DFT results

[r2SCAN+rVV10] β-phase Si3N4(0001) with 6.0 nm⁻² NH2 and 6.0 nm⁻² NH, with 6.0 nm⁻² NH2 exchanged for Br, removal of one surface atom as SiBr4(g), 1.50 nm² slab cell (remark: not checked against measurements; an upper bound): removal energy at the easiest site found, with any ligands taken from the surface = 8.33 eV
[r2SCAN + T-matrix and Boltzmann transport] diamond-cubic Ge, As interstitial, charge state -1, free-carrier scattering neglected, defect concentration 1 × 10²⁰ cm⁻³ (remark: this method missed its lab check on dopants that give free carriers; rough, as an atom is too loosely held to be harmonic): k_L (T = 200 K) = 38.1 W/m-K, k_L (T = 400 K) = 22.9 W/m-K, k_L (T = 600 K) = 16.8 W/m-K